First-principles data

We ran PBE on cubic CaZrO3 (remark: doubtful) and found that its directionally averaged hole effective mass (harmonic mean) is 1.314 m₀.
We ran r2SCAN on In8P3As5 (space group Pm) (Pm order with 46% unlike pairs) and found that its directionally averaged hole effective mass (harmonic mean) is 0.080 m₀ and its relative energy taking the Amm2 atomic ordering with 42% unlike-species pairs as zero is -0.512 meV/atom.
We ran SCAN on KScHf2O6 (space group Amm2) and found that its directionally averaged hole effective mass (harmonic mean) is 1.762 m₀.
We ran LDA on GeSiO4 (space group Imm2) (at 7.5 GPa) and found that its directionally averaged hole effective mass (harmonic mean) is 1.781 m₀.